## the reaction N2H4* + Cl* → NH2NH* + HCl* on Ru(0001) precovered with 5.9 Cl per nm², 1.02 nm² cell
harmonic transition-state theory on RPBE//rev-vdW-DF2 results
log10 of the forward rate constant in s⁻¹ (200 °C, per site at unit coverages): -3.8
log10 of the forward rate constant in s⁻¹ (300 °C, per site at unit coverages): -0.8
log10 of the forward rate constant in s⁻¹ (400 °C, per site at unit coverages): 1.3
log10 of the backward rate constant in s⁻¹ (300 °C, per site at unit coverages): 6.7

## the reaction SiH2I2* → SiHI2* + H* on Si-terminated NbSi2(10-12) precovered with 7.8 CH3 per nm², 1.53 nm² cell
harmonic transition-state theory on r2SCAN+rVV10//rev-vdW-DF2 results
remark: the same calculation in rev-vdW-DF2 missed its lab check on clean surfaces' barriers; the surface itself rearranges; an adsorbed state may be short-lived; it may split as it lands; the layer rearranges into a higher form than its reference, and a lower one may exist; may include a further rebuilding of the surface
log10 of the forward rate constant in s⁻¹ (200 °C): 0.6
log10 of the forward rate constant in s⁻¹ (300 °C): 2.6
log10 of the forward rate constant in s⁻¹ (400 °C): 4.1

## the reaction Rh(CH2CHCH2)3* + H* → Rh(CH2CHCH2)2* + CH3CHCH2* on Rh(100)
harmonic transition-state theory on RPBE//rev-vdW-DF2 results
remark: a bond is so stretched that an adsorbate may be little more than its pieces; the saddle is only one stage's, and another may be higher; the barrier may be far too high, as the path may not begin at the reactant's lowest pose; the path may not begin at the reactant's pose; DFT didn't follow the whole path; the saddle is mainly another motion than the bond's breaking
log10 of the forward rate constant in s⁻¹ (200 °C, per site at unit coverages): 0.9
log10 of the forward rate constant in s⁻¹ (300 °C, per site at unit coverages): 2.9
log10 of the forward rate constant in s⁻¹ (400 °C, per site at unit coverages): 4.4

## reaction MoH2Cp2* → MoHCp2* + H* on Mo(110) precovered with 6.8 O per nm², slab cell with a surface area of 1.75 nm²
harmonic transition-state theory on r2SCAN+rVV10//rev-vdW-DF2 results
remark: the same calculation in rev-vdW-DF2 missed its lab check on clean surfaces' barriers; an adsorbate's ring lies on the surface, and has nearly left its metal; may be too fast, as any rise to the separated fragments isn't counted
log10 of the forward rate constant in s⁻¹ (200 °C): 12.1
log10 of the forward rate constant in s⁻¹ (300 °C): 12.3
log10 of the forward rate constant in s⁻¹ (400 °C): 12.4

## H transfer from adsorbed acac to the Ir(100) surface to form adsorbed CH₃C(O)CHC(CH₂)O, acac: acetylacetonate
harmonic transition-state theory on optB88-vdW//rev-vdW-DF2 results
remark: the same calculation in rev-vdW-DF2 missed its lab check on barriers
log10 of the forward rate constant in s⁻¹ (200 °C): 6.8
log10 of the forward rate constant in s⁻¹ (300 °C): 7.7
log10 of the forward rate constant in s⁻¹ (400 °C): 8.4
log10 of the backward rate constant in s⁻¹ (300 °C, per site at unit coverages): 3.6

## the reaction HfH(cyclo[CCHCHCHCH])Cl* → HfHCl* + cyclo[CCHCHCHCH]* on Hf/N-terminated HfN(100)
harmonic transition-state theory on rev-vdW-DF2 results
remark: this method missed its lab check on barriers; DFT didn't follow the whole path
log10 of the forward rate constant in s⁻¹ (200 °C): -9.0
log10 of the forward rate constant in s⁻¹ (300 °C): -5.2
log10 of the forward rate constant in s⁻¹ (400 °C): -2.5
log10 of the backward rate constant in s⁻¹ (300 °C, per site at unit coverages): 7.7

## the reaction Cu(iPr-amd)* → Cu(CH3CH(CH2)NC(CH3)NCH(CH3)CH3)* + H* on Al-terminated θ-CuAl2(001) precovered with 1.1 iPr-amd per nm², 1.83 nm² cell, iPr-amd: N,N'-diisopropylacetamidinate
harmonic transition-state theory on rev-vdW-DF2 results
remark: this method missed its lab check on clean surfaces' barriers; may be too fast, as any rise to the separated fragments isn't counted
log10 of the forward rate constant in s⁻¹ (200 °C): -3.0
log10 of the forward rate constant in s⁻¹ (300 °C): -0.3
log10 of the forward rate constant in s⁻¹ (400 °C): 1.5
log10 of the reaction probability per collision from the gas (300 °C, if the layer doesn't block it): 0.0

## elementary step CH₃CCH* → CH₃CC* + H* at the Si/Ti-terminated (0001) surface of Ti₅Si₃
harmonic transition-state theory on RPBE//rev-vdW-DF2 results
remark: the program warned about an electronic state
log10 of the forward rate constant in s⁻¹ (200 °C): 3.6
log10 of the forward rate constant in s⁻¹ (300 °C): 5.4
log10 of the forward rate constant in s⁻¹ (400 °C): 6.7
log10 of the backward rate constant in s⁻¹ (300 °C, per site at unit coverages): -0.8
log10 of the reaction probability per collision from the gas (300 °C): 0.0

## AlF₂I* → AlFI* + F* on D0₂₃-ZrAl₃(110), Al-terminated
harmonic transition-state theory on optB88-vdW//rev-vdW-DF2 results
remark: the same calculation in rev-vdW-DF2 missed its lab check on barriers
log10 of the forward rate constant in s⁻¹ (200 °C): 7.8
log10 of the forward rate constant in s⁻¹ (300 °C): 8.7
log10 of the forward rate constant in s⁻¹ (400 °C): 9.4
log10 of the backward rate constant in s⁻¹ (300 °C, per site at unit coverages): 10.8
log10 of the reaction probability per collision from the gas (300 °C): 0.0

## dissociation of one N(CH₃)₂ ligand from adsorbed Al(N(CH₃)₂)3, giving Al(N(CH₃)₂)2* and N(CH₃)₂*, on Al-terminated RuAl(100) at an O precoverage of 16.1 nm⁻², slab cell with a surface area of 1.61 nm²
harmonic transition-state theory on RPBE//rev-vdW-DF2 results
remark: the surface itself rearranges; the layer rearranges into a lower form than its reference; counts from the reactant's rearranged layer; the top may be too high, as its layer is in a higher form than the reactant's; may include a further rebuilding of the surface; only an estimate, as no saddle converged; may be too fast, as any rise to the separated fragments isn't counted
log10 of the forward rate constant in s⁻¹ (200 °C): 0.2
log10 of the forward rate constant in s⁻¹ (300 °C): 2.6
log10 of the forward rate constant in s⁻¹ (400 °C): 4.2

## splitting of chemisorbed CH₃CH(CH₃)NH₂ into adsorbed CH₃CH(CH₂)NH₂ and a hydrogen adatom on Al-terminated NiAl(100)
harmonic transition-state theory on optB88-vdW//rev-vdW-DF2 results
remark: the same calculation in rev-vdW-DF2 missed its lab check on barriers
log10 of the forward rate constant in s⁻¹ (200 °C): 2.5
log10 of the forward rate constant in s⁻¹ (300 °C): 4.1
log10 of the forward rate constant in s⁻¹ (400 °C): 5.3
log10 of the backward rate constant in s⁻¹ (300 °C, per site at unit coverages): -3.4
log10 of the reaction probability per collision from the gas (300 °C): -0.2

## the reaction CH3CH(CH3)NC(CH2)NC(CH3)CH3* → CH3CH(CH3)NC(CH2)NC(CH2)CH3* + H* on Al/Cu-terminated η2-CuAl(001) (axes b < c < a)
harmonic transition-state theory on RPBE//rev-vdW-DF2 results
remark: the barrier may be far too high, as the path may not begin at the reactant's lowest pose
log10 of the forward rate constant in s⁻¹ (200 °C): 6.1
log10 of the forward rate constant in s⁻¹ (300 °C): 7.4
log10 of the forward rate constant in s⁻¹ (400 °C): 8.2
log10 of the backward rate constant in s⁻¹ (300 °C, per site at unit coverages): 3.0